Computed values

formula & space group & method & volume [Å³ per atom] \\
\hline
RaPdF$_{6}$ & R-3m & r2SCAN & 15 \\
Sr$_{5}$AuZn$_{2}$ & I4/mcm & r2SCAN & 35 \\
SrCoAl$_{4}$ & Pmma & r2SCAN & 19 \\
Sr$_{2}$Mg$_{3}$Si$_{4}$ & C2/m & r2SCAN & 23 \\